DFT results

Task: estimate the r²SCAN result for vacancy-mediated Rh diffusion in tetragonal Ru2Al3 (I4/mmm) (starting from Rh on Al's site and a vacancy of Al, whose lowest pair has Rh moved to Ru's site).
Answer: Bader charge of Rh (in the lowest state) -1.98 e, magnetic moment of Rh (in the lowest state) 0 μB, relaxation volume (in the lowest state) -7.3 Å³, shortest Rh-Al distance (in the lowest state) 2.52 Å and shortest Rh-Ru distance (in the lowest state) 2.74 Å

Q: What does HSE06 on r2SCAN geometries give for an O atom (bonded to 3 Ga; 3.29 Å from the defect) at interstitial H (charge +1; as a hydroxyl; nearest metals Ga at 2.4 Å, Ga at 2.4 Å, Ga at 2.6 Å, Ga at 2.7 Å and Ga at 3.4 Å) in glassy Ga2O3 (remark: such values missed their lab check; a learned potential made the glass)?
A: The quadrupole coupling C_Q of ¹⁷O is 3.34 MHz.

Q: What does optB88-vdW//rev-vdW-DF2 give for Al(CH3)2 on dmap-precovered Al/Ni-terminated NiAl(110) (2.4 dmap/nm²) (1.64 nm² cell, dmap: 1-dimethylamino-2-propoxide) (remark: the same calculation in rev-vdW-DF2 missed its lab check on clean surfaces; the layer rearranges into a higher form than its reference, and a lower one may exist; the layer has a lower arrangement that the search missed)?
A: The formation energy (against Al(s), CH4(g) and H2(g)) is 0.14 eV.

Task: estimate the DD-PBE0 on HSE06 geometries result for a Sc–Zr defect pair (Sc_Hf–Zr_Hf) in monoclinic HfO2 (P21/c) (charge 0, spin 1/2, about C1 symmetry, nucleus: O with 3 Hf at 2.03 to 2.16 Å, 2.76 Å from the atom with the most spin).
Answer: isotropic ¹⁷O hyperfine coupling a -8.18 MHz, axial ¹⁷O hyperfine coupling b (A∥ = a + 2b) -9.73 MHz, quadrupole coupling eQVzz/h of ¹⁷O -1.25 MHz and net spin on the atom (in its Voronoi cell) 0.056 electrons

Task: estimate the ωB97M-V/SMD//B3LYP-D4 result for the second transition state in the aqueous cleavage of the In-O bond of In(OH)2(H2O)-OSn(OH)3 (a cluster model of an oxide of In, Ga, Zn or Sn, such as IGZO or ITO) by HF2⁻ (3 further explicit waters, etchant at 1 mol/L, a path on which the metal first binds the new group; at this point: In-F forms and In-O breaks).
Answer: In-O Wiberg bond order (bond to the leaving group) 0.41, intrinsic atomic orbital charge on the central In 1.62 e, intrinsic atomic orbital charge on the leaving O -0.88 e and In-F Wiberg bond order (forming bond) 0.16

Task: estimate the r2SCAN+rVV10 result for wz-CaO with 2 Be in place of Ca in 16 formula units (one quasi-random cell, stress-free, space group P-1) (remark: not checked against measurements; the wurtzite cell's phonons weren't tested).
Answer: shortest lattice constant 3.708 Å, middle lattice constant 3.934 Å, longest lattice constant 4.746 Å, volume per formula unit 31.04 Å³ and largest displacement from an ideal site 1.45 Å

Task: estimate the r2SCAN ΔSCF on r2SCAN+rVV10 geometries result for a Cl atom (bonded to 3 W of the surface) of reacted MoO2Cl2 (split into ClMoO2 (on W) and Cl (on W)) on W(110), with half a layer of O in threefold hollows (2×1) (coverage 0.88 per nm²) (remark: its lab check passed, but had no case like this; other products may be lower).
Answer: core-level Cl 2p3/2 binding energy (from the Fermi level, calibrated to one measured line) 199.16 eV

Task: estimate the HSE result for a Sn atom occupying a Sb lattice site (Sn_Sb) in tetragonal ordered AlSb0.5As0.5 (P-4m2) (an ordered alloy) (remark: not checked against measurements).
Answer: emission width at 300 K (electron capture at charge 0) 0.29 eV

Task: estimate the r2SCAN+rVV10 result for the reaction La(acnac)2* + Cl* → La vacancy + LaCl(acnac)2(g) (acnac = 4-iminopent-2-en-2-olate) at a top La atom (originally bonded to 8 Cl) on LaCl3(10-10) facet (1.96 nm² cell) (remark: not checked against measurements).
Answer: desorption energy of the etch product 4.80 eV

Task: estimate the RPBE result for cubic Y2O3 (Ia-3) (bixbyite-type structure, in tension along [100], other stresses relaxed).
Answer: true tensile stress (at 15% tensile strain) 25.1 GPa and true tensile stress (at 17.5% tensile strain) 29.2 GPa

Task: estimate the RPBE result for an interstitial O atom (O_i) in trigonal Pt2Al3 (P-3m1) (having pushed one Pt off its site) (remark: not checked against measurements; a lower pair with a displaced host atom isn't counted).
Answer: formation energy relative to that of O's most stable site (extreme Pt-rich limit, where a native defect costs no energy) 0.00 eV, formation energy relative to that of O's most stable site (extreme Al-rich limit, where a native defect costs no energy) 1.81 eV and formation energy relative to that of O's most stable site (chemical potentials midway between their two extremes) 0.64 eV

Task: estimate the PBE0-D3(BJ)//ωB97X-D3(BJ) result for an intermediate of the gas-phase ligand exchange SnCl2 + Al(C2H5)3 → Sn(C2H5)Cl + Al(C2H5)2Cl (singlet, with both the old and the new bonds) (remark: not checked against measurements).
Answer: enthalpy at 298 K relative to the separated reactants -96.8 kJ/mol

Task: estimate the TASK on r2SCAN geometries result for F-43m GaP containing 3.9×10²⁰ cm⁻³ of Be_Ga defects (1.56% of Ga sites) (periodic array of neutral dopants, at the undoped r2SCAN lattice, no spin-orbit coupling) (remark: the same calculation in HSE06 missed its lab check).
Answer: optical effective mass of the holes 0.428 m_e and unscreened plasma energy 1.11 eV

Task: estimate the HSE result for a Ni atom occupying an Al lattice site (Ni_Al) in alpha-Al2O3 (R-3c) (charge -2, spin 1/2, about C1 symmetry, nucleus: Ni with 4 O at 1.97 to 2.24 Å, part of the defect and with the most spin) (remark: transition-metal guests' couplings missed their lab check; the orbital term is left out, and may be large).
Answer: axial ⁶¹Ni hyperfine coupling b (A∥ = a + 2b) -87.7 MHz

Q: What does RPBE//r2SCAN+rVV10 give for the removal of one surface atom as PBr3(g) on InP(110) + 8.2 Br/nm² (adsorbed on the bare surface) (1.47 nm² cell) (remark: not checked against measurements; a rebuilt layer, which a real surface needn't reach; an upper bound)?
A: The removal energy (at the easiest site found, with any ligands taken from the surface) is 1.66 eV.

Q: What does PBEsol on HSE06 geometries give for interstitial H (charge +1; 6.2 Å into the amorphous In3GaZn2O8 from the interface; nearest its centre are H at 0.0 Å, O at 1.0 Å and O at 1.4 Å) in a stack of HfO2 on In3GaZn2O8 (both amorphous) (remark: atoms' shifts narrowly missed their lab check; one small model of the interface)?
A: The initial-state O 1s binding-energy shift caused by the defect (one atom 3.8 Å from the defect's centre) is 0.19 eV, the initial-state O 1s binding-energy shift caused by the defect (one atom 3.9 Å from the defect's centre) is 0.14 eV and the initial-state In 3d binding-energy shift caused by the defect (one atom 3.9 Å from the defect's centre) is 0.13 eV.

Q: What does PBEsol on rescaled r2SCAN geometries give for cleavage through a sheet of Co on Ru sites in the (0001) plane of Ru (P63/mmc) (5.26 Co per nm² or 1 per 3 primitive cells of the plane, neutral cell, cut between atomic planes 2.13 Å apart) (remark: not checked against measurements; may be of another magnetic state)?
A: The change in the rigid work of separation per Co atom (from the pure crystal's) is -0.23 eV, the peak traction (in rigid separation, estimated at r2SCAN's peak opening) is 40.8 GPa and the relative change in the peak traction (from the pure crystal's, estimated at r2SCAN's peak opening) is -3.1 %.

Task: estimate the optB88-vdW//rev-vdW-DF2 result for WO2 adsorbed on the O-precovered (12.9 nm⁻²), Si-terminated (112) surface of tetragonal WSi2 (1.24 nm² cell) (remark: the same calculation in rev-vdW-DF2 missed its lab check on clean surfaces; the surface itself rearranges; the layer rearranges into a higher form than its reference, and a lower one may exist; may include a further rebuilding of the surface; the clean surface was searched harder than the layer).
Answer: change in adsorption energy from the clean surface (positive if weaker) 1.81 eV

Task: estimate the r2SCAN with HSE06 band edges + a polaron self-interaction correction result for a Cd atom occupying an Al lattice site (Cd_Al) in monoclinic YAl3N4 (Cm) (an ordered alloy, on the 2a site with 4 N neighbours at a mean 1.96 Å, in the growth that favours it most, with chemical potentials relative to the elements of 0 eV for Cd and -2.23 eV for Al) (remark: the host itself is unstable; the chemical potentials are unsure; not converged with the cell's size; not checked against measurements).
Answer: formation energy with Fermi level at valence band top (charge 0) 2.29 eV

Q: What does HSE give for an Al–Y defect pair (Al_Ge–Y_Ge) in alpha-quartz GeO2 (charge -1, spin 1/2, about C1 symmetry, nucleus: O with 1 Ge at 1.71 Å and 1 Al at 1.72 Å, 2.62 Å from the atom with the most spin)?
A: The principal ¹⁷O hyperfine value (smallest in size) is 1.45 MHz, the principal ¹⁷O hyperfine value (middle in size) is 1.61 MHz, the principal ¹⁷O hyperfine value (largest in size) is -30.6 MHz and the core-polarization part of the isotropic ¹⁷O hyperfine coupling is 8.87 MHz.

Task: estimate the rev-vdW-DF2 result for an ordered monolayer of the sulfonic acid C12H26O3S (R-SO3H → RSO3* + H*, R = dodecyl, H* on a surface anion) on bare MgO(100) (4.55 molecules per nm², 2 per cell) (remark: not checked against measurements).
Answer: reaction energy per molecule (from the uncoated surface and the gas, negative if favourable) -2.89 eV and reaction energy per area (from the uncoated surface and the gas, negative if favourable) -13.1 eV/nm²

Task: estimate the r2SCAN+rVV10 result for vanadium on Ti's site in free-standing monolayer TiS3 (remark: not checked against measurements).
Answer: formation energy when neutral (from bcc V and hcp Ti) 1.45 eV

Task: estimate the B2GP-PLYP-D3(BJ)//ωB97X-D3(BJ) result for the gas-phase ion-pair formation e⁻ + Fe(CO)4(NMe3) → Fe(CO)4⁻ + NMe3⁺ + e⁻ (remark: not checked against measurements; the double hybrid and the other functionals disagree; spin-contaminated).
Answer: thermochemical threshold energy at 0 K 8.13 eV

Task: estimate the DD-r2SCAN result for a Be–C defect pair (Be_B–C_B) in cubic BN (F-43m) (in its lowest form at each charge) (remark: not checked against measurements).
Answer: lowest principal value of the elastic dipole (positive if it expands the crystal) (charge 0) 1.8 eV, middle principal value of the elastic dipole (positive if it expands the crystal) (charge 0) 2.6 eV and highest principal value of the elastic dipole (positive if it expands the crystal) (charge 0) 3.6 eV